formula	space group	method	remark	formation energy per atom [eV per atom]
SnAg2BaSSe3	Cm	r2SCAN-L	-	-0.8
Y2S2Se	R-3m	rev-vdW-DF2	-	-2.1
InGa5PSb5	P3m1	vdW-DF2	-	-0.2
Ru-Co-Ni compound RuCo4Ni5	P3m1	DFT (r2SCAN)	-	0.1
AgSb2F12	P-1	r2SCAN+D3(BJ)-ATM+SOC	doubtful: it includes the strain energy of another functional's geometry	-2.2
Zr2TaSiGe	Pmc21	DFT (r2SCAN)	-	-0.8
CuSn2As3 (copper tin arsenide)	Cc	DFT-PBEsol	-	0.0
CaZnCdTeO6	R3	DFT (LDA)	-	-1.9